Simulation summary

| crystal | symmetry | method | percentage change in lattice constant a for a volume change of 1% | percent change in lattice parameter b per 1% change in volume | % change in c per 1% change in cell volume |
|---|---|---|---|---|---|
| Ba5P4 | Cmce | r2SCAN+rVV10 | 0.34 | 0.33 | 0.34 |